Computed values

Q: What does r2SCAN give for a Zn atom (bonded to 4 O; 3.00 Å from the defect) at an O vacancy holding two H (charge +2; as one H on metal and a hydroxyl; the missing O was bonded to 2 In and 2 Zn; nearest metals Zn at 1.9 Å, Zn at 2.0 Å, In at 2.3 Å, In at 2.7 Å and Ga at 3.5 Å) in a-InGaZnO4 at a low density of 5.24 g/cm³ (remark: such values missed their lab check; a learned potential made the glass)?
A: The C_Q (e²qQ/h) of ⁶⁷Zn is 33.1 MHz and the EFG asymmetry parameter η is 0.09.